{"compound": "polar orthorhombic hafnia", "space_group": "Pca21", "system": "fluorine dopant on an oxygen site, 3-fold Hf-coordinated O site, mean distance 2.10 Å, total magnetic moment 0 μB for q = +1 and 1 μB for q = 0", "method": "DD-r²SCAN + one-dimensional multiphonon theory with HSE06 coupling", "remark": "one charge is never the lowest (negative U); from an extrapolated curve; near or past the s-wave limit, so it only shows fast capture; such values missed their lab check badly, and real capture can be far faster", "electron capture cross section by direct multiphonon emission at room temperature for the defect in charge state +1 [cm²]": 2.8e-13}
{"compound": "wurtzite gallium nitride", "system": "interstitial rhodium atom, spin-polarized, total moment 1 μB at charge state 0 and 0 μB at charge state -1, not the lowest-energy structure but a metastable one at charge state 0", "method": "r²SCAN + one-dimensional multiphonon theory with HSE06 coupling", "remark": "other routes probably dominate; such values missed their lab check badly, and real capture can be far faster", "electron capture cross section by direct multiphonon emission at room temperature for the defect in charge state 0 [cm²]": 8.2e-18}
{"compound": "4H-silicon carbide", "system": "silicon self-interstitial, spin magnetic moments of 1 and 0 μB in charge states +3 and +2, respectively", "method": "r²SCAN + one-dimensional multiphonon theory with HSE06 coupling", "remark": "one charge is never the lowest (negative U); other routes probably dominate; such values missed their lab check badly, and real capture can be far faster", "electron capture cross section by direct multiphonon emission at room temperature for the defect in charge state +3 [cm²]": 5.3e-24}
{"compound": "β-silicon nitride", "system": "nitrogen self-interstitial, spin-polarized, total moment 1 μB at charge state -2 and 0 μB at charge state -3, not the lowest-energy structure but a metastable one at charge state -3", "method": "HISS + one-dimensional multiphonon theory with HSE06 coupling", "remark": "one charge is never the lowest (negative U); the repulsion is overstated; depends on where the coupling is taken; such values missed their lab check badly, and real capture can be far faster", "electron capture cross section by direct multiphonon emission at room temperature for the defect in charge state -2 [cm²]": 4.2e-21}